Simulation summary

crystal & space group & case & theory & remark & result \\
\hline
clean Si(001)-(2×1) surface & - & reaction GeH4(g) → GeH3* + H* (dissociative adsorption; GeH3 goes to the P atom and H to the Si atom) at the two atoms of one dimer (bare Si and bare P), 2.36 nm² supercell & r2SCAN+rVV10 & this method missed its lab check on barriers & activation energy with respect to the adsorbed reactant 0.32 eV; ΔE‡ measured from the infinitely separated reactants 0.16 eV; reverse activation energy 1.76 eV; max(Ej − Ei) over all states i and later states j of the reaction path 0.32 eV \\
wurtzite GaN doped with 16.7% Sb on the cation sites & - & stress-free, Ga40Sb8N48 SQS supercell, one configuration & r2SCAN & not checked against measurements; the gap is narrow, which makes responses unsure & static dielectric constant in the c-plane, strain-clamped 18.34; static dielectric constant along c at fixed strain 19.38 \\
gaseous AlCl3(NH3) & - & name: amminetrichloroaluminium & PBE0-D3(BJ)//ωB97X-D3(BJ) & not checked against measurements & vertical IE 10.48 eV; adiabatic IE 10.10 eV; EA_vert 0.24 eV; adiabatic electron affinity Eea 0.40 eV; anion VDE 0.46 eV \\
O2(ads) on Ir(111) with an initial EtCp coverage of 1.2 per nm² & - & supercell area of 1.61 nm² & rev-vdW-DF2 & this method missed its lab check on clean surfaces; the clean surface's cell may differ in width & ΔE_ads relative to the clean surface (positive = weaker adsorption) -0.15 eV \\
bare monoclinic-phase HfO2 (-111) substrate & - & F atom (bonded to Mo; F-Mo 1.82 Å; one of 2 alike) of intact adsorbed MoF6, areal coverage of 0.76 per square nanometer & r2SCAN+rVV10 & at best metastable, as a reacted form is lower & z coordinate relative to the highest non-hydrogen atom of the slab without adsorbate 1.9 angstrom \\
SiHMe3 adsorbed on bare cubic TaN(100), distorted & - & molecular adsorption, coverage 0.65 nm⁻² & rev-vdW-DF2 & the thin slab distorts; the surface is metastable, as it has a lower form; at best metastable, as a reacted form is lower in r2SCAN+rVV10 & shortest H-Ta bond length between adsorbate and surface 2.01 angstrom \\
aqueous cleavage of the Si-H bond of Si(SiH3)3-H (a cluster model of silicon) by two HF & - & direct mechanism with no adduct intermediate, 3 additional explicit waters, preformed etchant complex at 1 mol/L & r2SCAN-D4/SMD//B3LYP-D4 & this method missed its lab check & Gibbs energy of activation at 25 °C taken as the largest increase from the reactants or any preceding minimum 89.9 kJ mol⁻¹; log10 of the pseudo-first-order Eyring rate constant per bond in s⁻¹ at 25 °C and 1 mol/L preassociated etchant -3.0 \\
gas-phase reaction PF3 → PF2 + F & - & - & a collision-limit estimate on r2SCAN-D4//PBE0-D3(BJ) with Lindemann falloff & not checked against measurements & upper bound on the rate constant as log10(k/s⁻¹), 300 °C, 100 Pa N2 -35.1 \\
bare TiN(100) versus methylated amorphous SiO2 (a model of SiOCH), with 2.8 Si-CH3 and 1.4 OH per nm² & - & initial uptake of bis(ethylcyclopentadienyl)ruthenium after the inhibitor butylphosphonic acid (100 Pa; a full layer wherever it stays), partial pressure of the precursor: 10 Pa & transition-state theory on optB88-vdW//r2SCAN+rVV10 (no better than guessing on published processes) & r2SCAN+rVV10 missed its lab check on sticking probabilities; first steps on ideal surfaces, not a film's selectivity; one patch of a glass that a learned potential made; the slab may have a lower form; this approach missed its lab check on selectivity; uptake on TiN(100) may be too low & log10 of the uptake rate on TiN(100) over that on SiOCH at 150 °C -94.2; log10 of the uptake rate on TiN(100) over that on SiOCH at 250 °C -76.4; log10 of the uptake rate on TiN(100) over that on SiOCH at 350 °C -64.2 \\
gaseous RuH(PF3)2⁻ & - & singlet, anion of: hydridobis(trifluorophosphine)ruthenium & ωB97X-D3(BJ) & - & Hirshfeld charge on Ru -0.07 e; Hirshfeld charge on H -0.10 e; Hirshfeld charge on each trifluorophosphine ligand -0.41 e \\
the gas-phase ligand exchange RhF6 + Al(CH3)2Cl → RhClF5 + Al(CH3)2F & - & - & ωB97X-D3(BJ) & - & S(products) − S(reactants) at 298 K and 1 bar 30.9 J/(mol K); reaction zero-point energy change ΔE_ZPE -3.7 kJ mol⁻¹ \\
gaseous BH2(NMe3) & - & name: dihydrido(trimethylamine)boron & ωB97M-V without VV10//ωB97X-D3(BJ) & - & dipole moment μ 5.29 D \\
amorphous In-Ga-Zn oxide (In:Ga:Zn = 1:3:6) & - & H atom (of a hydroxyl; nearest O at 0.974 and 2.25 Å; its O has Zn at 1.97 Å (which has 4 O), Zn at 2.18 Å (4 O), In at 2.20 Å (6 O)) at interstitial H (charge -1; as a hydroxyl; nearest metals Zn at 2.5 Å, Zn at 2.6 Å, In at 2.7 Å, Ga at 3.0 Å and Zn at 3.0 Å) & r2SCAN & such values missed their lab check, which had only other elements; a learned potential made the glass; it may ionize in a larger cell; metals trap two of the electrons, and in HSE06 such forms are almost never as stable as charge +1; includes a lasting rearrangement of the glass & ²H quadrupole coupling constant C_Q 0.276 MHz; asymmetry parameter η of the electric field gradient tensor 0.05 \\
dinickel silicide & #62 & suspended (010)-oriented film, 0.18 nm in thickness,, 1 ML thick & r2SCAN & magnetic here, unlike the bulk, perhaps spuriously & N(EF) 0.437 states/(eV atom) \\
Mo(110) with a terrace I coverage of 3.6 nm⁻² & - & etch step *MoI2 + *I → MoI3(g) (the Mo is an adatom, and takes I from the terrace), 1.12 nm² supercell & r2SCAN+rVV10 & not checked against measurements; a higher saddle may lie on the way; another form of the site takes a further ligand with no barrier & activation energy 0.21 eV; energy barrier of the back reaction from the adsorbed products 0.31 eV \\
reaction Ru(acac)2(CO)2* → Ru(acac)2(CO)* + CO* on Al-terminated RuAl(100) & - & acac: acetylacetonate & r2SCAN+rVV10//rev-vdW-DF2 & the same calculation in rev-vdW-DF2 missed its lab check; the barrier may be far too high, as the path may not begin at the reactant's lowest pose & barrier height from the adsorbed reactant to the transition state 1.90 eV; transition-state energy relative to the gas-phase reactant -2.00 eV \\